Relaxed structures from a DFT study of an Al vacancy near the interface of Si3N4 on the polar faces of Al0.25Ga0.75N

They can include metastable forms and reference structures, such as a clean host or a free molecule. Learned potentials proposed many of the starting structures, and made any amorphous part.

A periodic cell (Al19Ga55H21N146Si50, net moment 1 μB), relaxed in r2SCAN:
291
Lattice="11.4786 0 0 -0.4415 11.4701 0 -0.3003 -0.2072 23.7841" pbc="T T T"
H 7.303 10.342 0.019
N 10.198 1.208 0.483
N 0.043 6.636 0.536
N 9.176 4.413 0.684
N 6.995 1.991 0.779
N 3.832 2.722 0.833
N 0.75 3.526 0.84
N 6.089 5.034 0.756
N 2.124 8.912 0.838
N 10.564 9.695 0.828
N 4.304 11.091 0.774
N 1.634 0.43 0.94
N 3.102 5.811 0.939
N 8.304 7.38 0.91
N 5.246 8.051 0.898
N 7.475 10.436 1.008
Ga 8.744 2.504 1.255
Ga 10.141 7.867 1.323
Al 9.254 10.985 1.328
Ga 6.537 0.289 1.421
Ga 3.355 0.902 1.446
Al 0.406 1.688 1.368
Ga 5.69 3.197 1.394
Ga 10.956 4.877 1.407
Ga 7.834 5.582 1.437
Al 4.764 6.278 1.441
Ga 1.794 7.059 1.366
Al 0.843 10.205 1.421
Ga 2.576 4.105 1.462
Ga 6.988 8.644 1.535
Ga 3.905 9.34 1.488
N 9.232 10.964 3.244
N 0.363 1.768 3.285
N 8.797 2.523 3.266
N 5.665 3.336 3.347
N 10.972 4.855 3.322
N 10.106 7.857 3.281
N 0.867 10.101 3.333
N 6.527 0.222 3.364
N 3.485 0.967 3.389
N 2.57 4.07 3.41
N 7.826 5.563 3.359
N 4.827 6.344 3.362
N 1.739 7.129 3.359
N 6.952 8.629 3.442
N 3.903 9.334 3.408
Ga 6.995 2.026 3.932
Ga 9.201 4.303 3.947
Al 3.045 5.846 3.917
Ga 10.548 9.664 3.92
Ga 1.684 0.472 3.96
Ga 10.114 1.262 3.981
Ga 3.906 2.767 3.988
Ga 0.807 3.52 4.003
Al 6.088 5.071 3.968
Ga -0.027 6.629 3.982
Ga 8.335 7.359 3.968
Al 5.22 8.094 4.007
Al 2.147 8.872 3.985
Ga 7.454 10.453 3.966
Ga 4.345 11.158 4.037
N 3.005 5.872 5.841
N 1.692 0.491 5.943
N 10.123 1.257 5.949
N 6.983 1.975 5.898
N 3.899 2.773 5.914
N 9.251 4.326 5.893
N 6.11 5.064 5.853
N -0.022 6.59 5.932
N 8.342 7.383 5.905
N 5.199 8.149 5.886
N 2.18 8.869 5.881
N 10.537 9.672 5.864
N 7.426 10.476 5.915
N 0.775 3.545 5.973
N 4.377 11.139 5.974
Al 6.543 0.23 6.537
Ga 8.751 2.528 6.501
Ga 5.662 3.279 6.538
Ga 2.59 4.074 6.507
Al 10.978 4.837 6.506
Ga 7.873 5.582 6.491
Ga 4.782 6.343 6.512
Al 1.731 7.122 6.487
Ga 10.118 7.902 6.526
Ga 6.981 8.664 6.496
Al 3.903 9.389 6.521
Ga 0.844 10.165 6.512
Ga 9.214 10.931 6.531
Ga 3.467 0.985 6.624
Ga 0.414 1.738 6.726
N 6.561 0.226 8.441
N 8.689 2.562 8.438
N 10.961 4.889 8.392
N 7.831 5.593 8.427
N 1.742 7.117 8.383
N 6.952 8.645 8.443
N 3.939 9.351 8.418
N 0.79 9.955 8.436
N 3.573 1.066 8.497
N 5.631 3.342 8.493
N 2.636 4.055 8.464
N 4.842 6.353 8.474
N 10.1 7.957 8.473
N 9.204 10.933 8.484
N 0.303 1.831 8.75
Ga 0.848 3.675 9.045
Ga 9.193 4.348 9.018
Al 6.117 5.069 9.045
Ga -0.036 6.668 9.022
Ga 8.316 7.387 9.011
Al 5.235 8.121 9.032
Ga 9.957 1.27 9.055
Ga 6.935 2.025 9.084
Al 3.896 2.763 9.088
Ga 3.049 5.845 9.084
Ga 2.207 8.869 9.135
Ga 7.424 10.421 9.077
Ga 4.284 11.18 9.052
Ga 10.534 9.74 9.213
Al 0.453 1.701 10.747
N 9.212 4.325 10.943
N 6.146 5.031 10.939
N -0.002 6.664 10.948
N 8.357 7.401 10.923
N 5.221 8.117 10.925
N 10.098 1.295 11.041
N 3.921 2.79 11.014
N 2.985 5.867 11.033
N 7.456 10.419 11.04
N 4.26 11.069 11.018
N 7.058 1.994 11.064
N 0.854 3.538 11.065
N 2.19 8.84 11.106
N 10.582 9.779 11.226
Ga 10.986 4.871 11.506
Ga 6.493 0.174 11.577
Al 8.823 2.586 11.57
Ga 5.704 3.264 11.637
Ga 7.879 5.636 11.576
Ga 4.801 6.296 11.557
Ga 10.108 7.91 11.602
Ga 6.997 8.614 11.572
Al 3.946 9.291 11.636
Ga 3.568 1.012 11.688
Al 1.685 7.08 11.678
N 1.646 0.573 11.761
Ga 2.61 4.079 11.766
Ga 9.148 11.047 11.763
Ga 0.937 10.064 11.966
H 1.454 0.866 12.73
N 6.103 -0.066 13.395
H 4.033 1.239 13.355
N 8.971 2.942 13.378
N 10.805 5.202 13.439
N 8.089 5.775 13.493
N 5.006 6.121 13.454
N 10.005 7.824 13.496
N 6.988 8.281 13.456
N 2.957 4.271 13.643
N 1.408 7.133 13.551
N 4.06 8.691 13.578
N 5.594 3.179 13.703
N 9.024 -0.001 13.803
H -0.005 4.534 13.851
Si 9.16 4.566 13.921
N 1.569 9.785 13.866
H 6.557 3.41 13.965
Si 8.405 7.419 14.008
H 4.26 9.622 13.982
Si -0.206 6.837 14.113
Si 5.497 7.621 14.05
Si 4.566 4.655 14.194
Si 5.497 1.296 14.343
H 0.452 2.622 14.318
Si 2.395 8.311 14.342
H 9.309 10.967 14.36
Si 6.946 11.183 14.479
Si 8.8 1.726 14.557
N 0.55 3.379 14.983
N 7.211 1.383 15.091
Si 2.179 3.897 15.104
Si 0.887 10.572 15.142
N 1.491 0.799 15.309
N 9.204 4.318 15.59
N 10.663 10.619 15.557
N 4.625 0.421 15.747
N 3.356 2.718 15.687
N 8.47 7.859 15.716
N 10.082 1.827 15.751
N 5.692 7.649 15.762
N 6.587 10.175 15.788
N 4.699 4.82 15.931
N -0.38 6.789 15.867
Si 10.608 3.448 16.019
N 2.802 8.033 16.03
Si -0.133 0.788 16.14
Si 3.002 1.157 16.118
H 9.041 5.11 16.199
N 1.945 5.242 16.236
Si 7.038 8.589 16.297
Si 4.528 3.324 16.818
Si 9.809 7.581 16.753
Si 4.376 7.916 16.761
N 1.297 10.048 16.783
Si 5.259 10.858 16.768
H 6.395 2.03 16.889
Si 3.442 5.381 17.046
Si 0.499 5.743 17.003
Si -0.364 10.194 17.182
N 4.249 9.563 17.396
N 11.073 4.195 17.459
Si 2.516 9.16 17.468
N 5.681 2.339 17.558
H 6.813 6.041 17.687
N 2.56 1.345 17.762
N 10.309 8.904 17.809
N -0.159 0.316 17.865
N 9.401 6.426 17.941
N 6.848 0.114 18.027
N 3.485 3.987 18.037
N 4.057 6.683 17.954
N 7.087 8.761 18.011
H 2.046 0.595 18.197
N 0.609 6.734 18.442
H 8.722 2.135 18.536
Si 7.927 5.986 18.646
Si 7.365 10.355 18.736
Si 2.66 2.72 18.778
Si 10.057 3.878 18.903
Si 5.905 1.27 18.998
N 9.635 2.2 18.98
N 8.352 4.421 19.192
Si 10.568 6.503 19.226
N 2.105 8.839 19.197
Si 10.351 0.681 19.288
N 8.973 10.664 19.366
Si 10.105 9.287 19.511
Si 6.5 8.119 19.575
Si 4.274 6.267 19.677
N 4.971 -0.073 19.806
N 1.294 3.017 19.819
Si 1.606 7.256 19.797
N 10.928 4.966 19.928
N 3.811 2.289 19.956
N 5.423 4.894 20.011
N 2.565 5.847 20.129
N 7.497 6.854 20.101
N 4.891 7.916 20.125
N 6.395 2.471 20.217
N 9.9 7.759 20.176
N 6.635 9.749 20.175
Si 7.108 4.037 20.291
N 2.136 0.313 20.359
Si 1.715 10.056 20.442
Si 1.123 4.643 20.469
N -0.032 9.883 20.46
Si 3.77 0.735 20.647
Si 4.888 3.361 20.6
Si 4.778 9.733 20.659
Si 1.123 1.591 20.91
N 10.983 0.931 21.002
H -0.39 10.7 20.973
Si 8.692 7.363 21.326
N 0.706 7.36 21.414
H 0.166 8.225 21.374
N 3.134 9.875 21.535
Si 7.257 10.089 21.774
N 8.367 0.278 22.022
N 7.346 4.314 22.03
N 0.771 4.823 22.182
N 9.546 6.022 22.216
N 8.204 8.741 22.173
N 4.068 0.943 22.324
N 4.502 3.643 22.256
N 5.527 10.146 22.262
H 7.564 0.82 22.364
Si 9.804 1.254 22.385
N 1.664 2.294 22.394
N 10.105 3.033 22.381
H 5.469 6.137 22.378
Si -0.163 6.237 22.503
Si 8.955 4.4 22.692
Si 5.761 4.748 22.788
Si 4.048 10.832 22.812
Si 3.419 2.413 22.898
Si 0.367 3.347 22.901
H 1.894 8.693 23.6
H 10.218 9.476 23.587
H 7.945 7.336 23.684
H 4.977 7.905 23.661

A periodic cell (Al19Ga55H21N146Si50, net moment 1 μB), relaxed in r2SCAN:
291
Lattice="11.4786 0 0 -0.4415 11.4701 0 -0.3003 -0.2072 23.7841" pbc="T T T"
H 7.289 10.363 0.018
N 10.202 1.208 0.484
N 0.044 6.635 0.535
N 9.179 4.411 0.681
N 6.995 1.991 0.797
N 3.832 2.719 0.837
N 0.752 3.524 0.844
N 6.09 5.032 0.757
N 2.126 8.913 0.845
N 10.569 9.696 0.827
N 4.304 11.092 0.778
N 1.638 0.43 0.948
N 8.306 7.38 0.903
N 5.243 8.053 0.895
N 3.1 5.805 0.951
N 7.474 10.44 1.008
Ga 8.75 2.503 1.247
Ga 10.143 7.867 1.314
Al 9.255 10.986 1.319
Ga 6.532 0.288 1.427
Al 0.408 1.687 1.37
Ga 5.685 3.199 1.396
Ga 10.957 4.877 1.402
Ga 7.837 5.581 1.429
Al 4.767 6.278 1.433
Ga 1.793 7.058 1.36
Al 0.845 10.207 1.426
Ga 3.358 0.902 1.451
Ga 2.579 4.097 1.467
Ga 6.99 8.644 1.52
Ga 3.907 9.344 1.493
N 9.235 10.964 3.237
N 0.37 1.765 3.293
N 8.805 2.524 3.26
N 10.977 4.855 3.318
N 10.11 7.856 3.274
N 0.87 10.107 3.341
N 6.522 0.219 3.374
N 3.486 0.966 3.402
N 5.659 3.335 3.356
N 2.577 4.063 3.422
N 7.831 5.562 3.352
N 4.832 6.346 3.354
N 1.741 7.13 3.355
N 6.957 8.627 3.429
N 3.907 9.34 3.418
Ga 7.003 2.029 3.914
Ga 9.206 4.304 3.94
Al 3.05 5.848 3.905
Ga 10.549 9.663 3.913
Ga 1.69 0.473 3.976
Ga 10.116 1.261 3.976
Ga 3.907 2.758 4.011
Ga 0.807 3.521 4
Al 6.093 5.075 3.957
Ga -0.024 6.629 3.977
Ga 8.339 7.359 3.958
Al 5.228 8.094 3.995
Al 2.148 8.87 3.98
Ga 7.46 10.447 3.951
Ga 4.341 11.165 4.056
N 6.117 5.07 5.839
N 3.011 5.875 5.83
N 10.126 1.256 5.944
N 6.997 1.98 5.878
N 9.256 4.329 5.887
N -0.018 6.59 5.927
N 8.348 7.384 5.896
N 5.209 8.147 5.872
N 2.181 8.868 5.874
N 10.54 9.67 5.858
N 7.436 10.47 5.898
N 1.7 0.493 5.982
N 3.9 2.751 5.959
N 0.775 3.545 5.969
N 4.371 11.155 6.015
Al 6.573 0.237 6.505
Ga 8.759 2.533 6.495
Ga 5.687 3.287 6.512
Ga 2.585 4.085 6.492
Al 10.981 4.84 6.504
Ga 7.881 5.586 6.484
Ga 4.787 6.343 6.503
Al 1.734 7.12 6.48
Ga 10.121 7.9 6.522
Ga 6.988 8.663 6.49
Al 3.907 9.373 6.499
Ga 0.841 10.154 6.506
Ga 9.22 10.928 6.524
Ga 3.451 0.981 6.705
Ga 0.402 1.745 6.729
N 6.623 0.236 8.398
N 8.697 2.568 8.43
N 2.633 4.073 8.441
N 10.969 4.89 8.389
N 7.844 5.601 8.419
N 1.744 7.121 8.376
N 6.959 8.647 8.435
N 3.949 9.317 8.383
N 0.791 9.936 8.435
N 5.674 3.359 8.457
N 4.848 6.346 8.462
N 10.108 7.959 8.468
N 9.22 10.93 8.475
N 3.614 1.062 8.667
N 0.303 1.833 8.748
Al 3.954 2.866 9.039
Ga 9.201 4.353 9.02
Al 6.136 5.08 9.045
Ga -0.033 6.668 9.026
Ga 8.324 7.39 9.014
Al 5.249 8.103 9.03
Ga 4.427 11.1 8.966
Ga 9.951 1.268 9.05
Ga 6.951 2.034 9.089
Ga 0.854 3.678 9.051
Ga 3.052 5.855 9.088
Ga 2.222 8.859 9.141
Ga 7.452 10.415 9.082
Ga 10.532 9.736 9.226
Ga 3.422 0.947 10.831
Al 0.4 1.717 10.756
N 3.916 2.818 10.948
N 9.206 4.327 10.941
N 6.14 5.028 10.93
N -0.003 6.666 10.947
N 8.355 7.403 10.922
N 5.221 8.112 10.916
N 4.295 11.027 10.922
N 10.067 1.295 11.034
N 2.981 5.86 11.03
N 7.447 10.425 11.033
N 7.04 1.993 11.058
N 0.845 3.539 11.064
N 2.196 8.837 11.1
N 10.575 9.781 11.228
Ga 10.98 4.875 11.513
Ga 6.464 0.179 11.588
N 1.667 0.549 11.587
Al 8.801 2.592 11.574
Ga 7.867 5.636 11.58
Ga 4.799 6.293 11.56
Ga 10.105 7.91 11.609
Ga 6.994 8.618 11.575
Al 3.953 9.296 11.632
Ga 5.679 3.253 11.665
Al 1.688 7.076 11.681
Ga 2.612 4.059 11.773
Ga 9.129 11.049 11.783
Ga 0.935 10.064 11.96
H 1.801 0.912 12.54
N 8.967 2.944 13.376
N 10.805 5.203 13.44
N 5.631 11.337 13.386
H 4.08 1.333 13.536
N 8.089 5.778 13.491
N 4.984 6.15 13.454
N 1.406 7.144 13.549
N 10.003 7.824 13.499
N 6.988 8.285 13.455
N 2.961 4.269 13.642
N 4.055 8.71 13.572
N 5.614 3.258 13.67
N 9.007 -0.006 13.797
H 6.576 3.481 13.938
H -0.007 4.532 13.855
Si 9.157 4.566 13.921
N 1.56 9.799 13.853
Si 8.401 7.421 14.01
H 4.257 9.649 13.96
Si -0.205 6.839 14.116
Si 5.489 7.64 14.05
Si 4.58 4.665 14.184
Si 5.375 1.236 14.304
H 0.457 2.611 14.323
Si 2.396 8.325 14.336
H 9.29 10.966 14.358
Si 6.915 11.183 14.475
Si 8.768 1.725 14.554
N 0.55 3.376 14.98
N 7.173 1.375 15.055
Si 2.186 3.885 15.104
Si 0.883 10.583 15.137
N 1.485 0.804 15.321
N 9.203 4.321 15.589
N 10.658 10.617 15.553
N 10.066 1.825 15.745
N 3.354 2.711 15.705
N 8.468 7.858 15.717
N 4.61 0.383 15.796
N 5.689 7.651 15.762
N 6.583 10.175 15.797
N 4.696 4.82 15.929
N -0.381 6.787 15.868
Si 10.604 3.442 16.014
N 2.803 8.041 16.023
Si -0.144 0.788 16.136
Si 3.002 1.146 16.135
H 9.045 5.112 16.199
N 1.945 5.236 16.236
Si 7.036 8.591 16.299
Si 4.534 3.321 16.815
Si 9.807 7.58 16.752
Si 4.373 7.911 16.763
N 1.295 10.046 16.777
Si 5.25 10.844 16.785
H 6.375 2.004 16.867
Si 3.443 5.373 17.044
Si 0.499 5.737 17.001
Si -0.365 10.192 17.176
N 4.253 9.542 17.423
N 11.069 4.19 17.457
Si 2.516 9.161 17.466
N 5.688 2.333 17.555
H 6.809 6.04 17.69
N 2.548 1.344 17.776
N 10.31 8.902 17.809
N -0.168 0.312 17.863
N 9.399 6.424 17.94
N 6.855 0.107 18.036
N 3.494 3.986 18.044
N 4.051 6.677 17.953
N 7.09 8.755 18.015
H 2.023 0.601 18.209
N 0.608 6.729 18.441
H 8.73 2.128 18.514
Si 7.926 5.984 18.646
Si 7.369 10.349 18.74
Si 2.659 2.722 18.779
Si 10.056 3.874 18.902
Si 5.916 1.267 18.994
N 9.63 2.195 18.985
N 8.35 4.419 19.191
Si 10.567 6.499 19.223
N 2.099 8.837 19.199
Si 10.349 0.676 19.287
N 8.975 10.658 19.373
Si 10.108 9.284 19.51
Si 6.497 8.114 19.575
Si 4.27 6.264 19.674
N 4.973 -0.071 19.809
N 1.289 3.017 19.821
Si 1.604 7.253 19.795
N 10.925 4.963 19.929
N 3.796 2.295 19.973
N 5.422 4.894 20.018
N 2.561 5.845 20.132
N 7.497 6.851 20.103
N 4.89 7.911 20.128
N 6.39 2.47 20.218
N 9.901 7.755 20.176
N 6.634 9.743 20.178
Si 7.105 4.036 20.288
N 2.136 0.309 20.368
Si 1.714 10.053 20.445
Si 1.121 4.641 20.468
N -0.033 9.879 20.467
Si 3.77 0.737 20.648
Si 4.885 3.361 20.601
Si 4.779 9.73 20.658
Si 1.124 1.59 20.909
N 10.983 0.93 21.003
H -0.391 10.697 20.977
Si 8.692 7.361 21.323
N 0.706 7.359 21.416
H 0.166 8.224 21.375
N 3.135 9.87 21.538
Si 7.258 10.083 21.775
N 8.368 0.273 22.024
N 7.348 4.31 22.031
N 0.771 4.822 22.183
N 9.546 6.02 22.217
N 8.206 8.736 22.178
N 4.069 0.94 22.328
N 4.505 3.641 22.262
N 5.529 10.143 22.267
H 7.563 0.82 22.351
Si 9.807 1.253 22.378
N 1.664 2.291 22.398
N 10.107 3.031 22.383
H 5.472 6.137 22.383
Si -0.163 6.236 22.498
Si 8.957 4.398 22.687
Si 5.763 4.746 22.785
Si 4.048 10.829 22.811
Si 3.419 2.41 22.897
Si 0.369 3.345 22.902
H 1.898 8.701 23.606
H 10.229 9.478 23.586
H 7.951 7.337 23.676
H 4.967 7.913 23.658

A periodic cell (Al19Ga55H21N146Si50, net moment 1 μB), relaxed in r2SCAN:
291
Lattice="11.4786 0 0 -0.4415 11.4701 0 -0.3003 -0.2072 23.7841" pbc="T T T"
H 7.307 10.339 0.012
N 10.193 1.208 0.476
N 0.038 6.636 0.529
N 9.171 4.413 0.677
N 6.084 5.034 0.749
N 6.992 1.99 0.773
N 3.826 2.721 0.827
N 0.744 3.527 0.833
N 2.119 8.912 0.828
N 10.559 9.695 0.819
N 4.299 11.091 0.768
N 1.629 0.43 0.932
N 3.096 5.812 0.932
N 8.3 7.381 0.904
N 5.241 8.051 0.89
N 7.473 10.435 1.002
Ga 8.741 2.504 1.247
Ga 10.136 7.869 1.319
Al 9.251 10.984 1.325
Ga 6.535 0.287 1.411
Ga 3.349 0.901 1.439
Al 0.401 1.688 1.361
Ga 5.686 3.197 1.385
Ga 10.95 4.878 1.401
Ga 7.83 5.583 1.43
Al 4.759 6.279 1.433
Ga 1.788 7.061 1.361
Al 0.837 10.204 1.413
Ga 2.57 4.106 1.452
Ga 6.983 8.643 1.528
Ga 3.898 9.338 1.48
N 9.229 10.964 3.239
N 0.358 1.769 3.277
N 8.794 2.523 3.259
N 5.662 3.336 3.34
N 10.968 4.855 3.315
N 10.101 7.859 3.275
N 0.862 10.101 3.321
N 6.525 0.22 3.355
N 3.48 0.966 3.385
N 2.564 4.071 3.402
N 7.822 5.564 3.352
N 4.822 6.343 3.354
N 1.734 7.131 3.352
N 6.947 8.629 3.436
N 3.897 9.332 3.4
Ga 6.992 2.025 3.921
Ga 9.197 4.304 3.939
Al 3.038 5.849 3.91
Ga 10.55 9.665 3.926
Ga 1.673 0.464 3.951
Ga 10.111 1.261 3.975
Ga 3.901 2.772 3.969
Ga 0.8 3.52 3.995
Al 6.085 5.073 3.96
Ga -0.032 6.631 3.978
Ga 8.333 7.36 3.963
Al 5.215 8.093 3.999
Al 2.137 8.874 3.988
Ga 7.454 10.45 3.96
Ga 4.344 11.151 4.016
N 6.105 5.063 5.845
N 2.999 5.87 5.833
N 1.682 0.488 5.932
N 10.121 1.258 5.942
N 6.979 1.974 5.891
N 3.897 2.775 5.903
N 9.245 4.325 5.886
N -0.028 6.591 5.923
N 8.336 7.382 5.898
N 5.194 8.148 5.879
N 2.174 8.87 5.877
N 10.537 9.676 5.863
N 7.419 10.475 5.91
N 0.77 3.548 5.966
N 4.373 11.137 5.961
Al 6.542 0.228 6.522
Ga 3.453 0.976 6.522
Ga 8.751 2.527 6.493
Ga 5.663 3.28 6.52
Ga 2.58 4.079 6.498
Al 10.972 4.842 6.499
Ga 7.87 5.585 6.484
Ga 4.774 6.343 6.504
Al 1.724 7.126 6.486
Ga 10.114 7.908 6.528
Ga 6.976 8.661 6.491
Al 3.89 9.38 6.514
Ga 9.214 10.927 6.527
Ga 0.838 10.158 6.597
Ga 0.41 1.738 6.718
N 6.541 0.227 8.433
N 3.682 1.097 8.425
N 8.69 2.557 8.432
N 10.949 4.895 8.384
N 7.818 5.586 8.42
N 1.738 7.105 8.376
N 6.939 8.642 8.437
N 3.926 9.338 8.41
N 5.623 3.328 8.483
N 2.626 4.056 8.459
N 4.834 6.344 8.466
N 10.08 7.954 8.467
N 0.833 10.089 8.484
N 9.199 10.93 8.477
N 0.317 1.849 8.743
Ga 9.967 1.261 9.042
Ga 0.831 3.692 9.044
Ga 9.187 4.349 9.011
Al 6.111 5.068 9.037
Ga -0.046 6.682 9.01
Ga 8.314 7.387 9.004
Al 5.223 8.111 9.024
Ga 6.943 2.022 9.083
Al 3.897 2.831 9.108
Ga 3.032 5.859 9.077
Ga 2.136 8.901 9.107
Ga 7.431 10.411 9.069
Ga 4.308 11.116 9.063
Ga 10.604 9.753 9.17
Al 0.448 1.701 10.741
N 9.202 4.322 10.936
N 6.134 5.023 10.932
N -0.013 6.664 10.939
N 8.344 7.396 10.917
N 5.211 8.113 10.917
N 10.094 1.294 11.029
N 3.907 2.781 11.01
N 2.976 5.863 11.028
N 7.445 10.419 11.031
N 4.244 11.071 11.012
N 7.051 1.992 11.058
N 0.844 3.541 11.062
N 2.179 8.833 11.098
N 10.575 9.776 11.217
Ga 10.975 4.877 11.498
Ga 6.488 0.171 11.573
Al 8.821 2.583 11.562
Ga 5.698 3.259 11.635
Ga 7.87 5.634 11.569
Ga 4.79 6.293 11.55
Ga 10.099 7.916 11.587
Ga 6.988 8.61 11.563
Al 3.926 9.278 11.624
Ga 3.56 1.009 11.727
Al 1.674 7.083 11.667
Ga 9.15 11.037 11.74
N 1.638 0.575 11.756
Ga 2.593 4.084 11.767
Ga 0.925 10.062 11.942
H 1.437 0.863 12.724
N 6.095 -0.057 13.39
H 4.005 1.235 13.355
N 8.962 2.939 13.371
N 10.794 5.2 13.432
N 5.001 6.117 13.447
N 6.98 8.281 13.448
N 8.078 5.771 13.487
N 1.399 7.129 13.544
N 9.995 7.82 13.486
N 2.951 4.268 13.639
N 4.053 8.687 13.57
N 5.587 3.172 13.7
N 9.017 -0.002 13.794
H -0.014 4.532 13.842
Si 9.152 4.564 13.914
N 1.565 9.785 13.857
H 6.551 3.407 13.957
Si 8.398 7.416 13.999
Si 5.489 7.62 14.043
H 4.251 9.618 13.973
Si -0.215 6.836 14.104
Si 4.559 4.655 14.191
H 0.448 2.622 14.312
Si 2.385 8.31 14.333
H 9.303 10.964 14.347
Si 5.511 1.301 14.355
Si 8.799 1.721 14.55
Si 6.943 11.178 14.471
N 0.544 3.379 14.977
N 7.211 1.38 15.09
Si 2.172 3.896 15.1
Si 0.882 10.57 15.133
N 1.487 0.798 15.302
N 10.658 10.618 15.549
N 9.195 4.315 15.584
N 4.623 0.426 15.743
N 10.078 1.826 15.743
N 3.35 2.718 15.682
N 8.463 7.856 15.708
N 5.684 7.647 15.755
N 6.581 10.173 15.781
N 4.693 4.82 15.927
N -0.388 6.787 15.859
Si 10.601 3.447 16.012
N 2.795 8.031 16.023
Si -0.137 0.786 16.133
Si 2.996 1.157 16.112
H 9.034 5.108 16.191
N 1.939 5.242 16.23
Si 7.031 8.586 16.29
Si 9.802 7.58 16.744
Si 4.522 3.324 16.814
Si 4.368 7.916 16.753
N 1.291 10.048 16.776
Si 5.254 10.856 16.763
H 6.393 2.035 16.889
Si 3.435 5.381 17.041
Si 0.492 5.744 16.995
Si -0.37 10.193 17.174
N 4.242 9.563 17.387
N 11.067 4.195 17.452
Si 2.509 9.159 17.46
N 5.676 2.341 17.554
H 6.806 6.04 17.681
N 2.555 1.344 17.756
N 10.302 8.903 17.801
N -0.165 0.315 17.857
N 9.394 6.425 17.934
N 4.051 6.683 17.947
N 6.842 0.114 18.021
N 3.478 3.987 18.032
N 7.08 8.76 18.003
H 2.042 0.593 18.191
N 0.602 6.734 18.434
H 8.716 2.134 18.53
Si 7.921 5.985 18.64
Si 7.36 10.354 18.729
Si 2.654 2.719 18.772
Si 10.051 3.878 18.896
Si 5.899 1.269 18.994
N 9.629 2.199 18.973
N 8.346 4.42 19.185
Si 10.562 6.502 19.219
N 2.099 8.838 19.19
Si 10.345 0.68 19.28
N 8.967 10.663 19.358
Si 10.099 9.286 19.502
Si 6.494 8.118 19.568
Si 4.268 6.267 19.67
N 4.965 -0.074 19.799
N 1.288 3.017 19.813
Si 1.599 7.255 19.79
N 10.922 4.966 19.921
N 3.805 2.288 19.95
N 5.417 4.893 20.004
N 2.558 5.847 20.122
N 7.491 6.854 20.094
N 4.885 7.915 20.119
N 6.389 2.47 20.212
N 9.893 7.758 20.169
N 6.629 9.749 20.168
Si 7.102 4.037 20.285
N 2.13 0.312 20.353
Si 1.709 10.056 20.435
Si 1.117 4.643 20.462
N -0.038 9.882 20.452
Si 3.764 0.735 20.641
Si 4.882 3.361 20.594
Si 4.772 9.732 20.653
Si 1.117 1.59 20.903
N 10.977 0.93 20.995
H -0.396 10.699 20.965
Si 8.686 7.363 21.319
N 0.7 7.36 21.407
H 0.16 8.225 21.367
N 3.128 9.874 21.528
Si 7.251 10.089 21.767
N 8.361 0.277 22.015
N 7.341 4.314 22.024
N 0.765 4.823 22.175
N 9.54 6.022 22.209
N 8.198 8.74 22.166
N 4.062 0.943 22.318
N 4.497 3.643 22.251
N 5.521 10.146 22.255
H 7.558 0.82 22.356
Si 9.798 1.254 22.378
N 1.658 2.293 22.387
N 10.099 3.032 22.374
H 5.462 6.137 22.371
Si -0.169 6.237 22.497
Si 8.95 4.4 22.685
Si 5.755 4.749 22.781
Si 4.042 10.831 22.805
Si 3.413 2.412 22.892
Si 0.361 3.347 22.894
H 1.889 8.69 23.59
H 10.21 9.475 23.578
H 7.941 7.336 23.677
H 4.973 7.905 23.654
